Simulation summary

[GGA-PBE] α-GeTe(11-20) surface in R3m, #160, 16.9-Å-thick slab: VBM depth below vacuum = 4.8 eV
[SevenNet-l3i5 (machine-learned potential)] gamma-Si3N4, Ga atom occupying a Si lattice site (4-fold site), 1/12 substitution: substitution energy E_sub = 2.2 eV
[GGA-PBE] YLuS3 in R32: ΔH_f = -2.0 eV atom⁻¹
[GGA-PBE] YSc4N5(100) surface in C2/m, #12, 18.8-Å-thick slab: VBM depth below vacuum = 3.8 eV